When Li on Al's site in MgAl2O4 spinel [Fd-3m] is calculated with hybrid DFT (HSE06), the nearest-neighbor Li-O distance (charge state -2) is 2.07 Å and the off-center distance of the Li dopant, charge state -2 is 0.02 Å.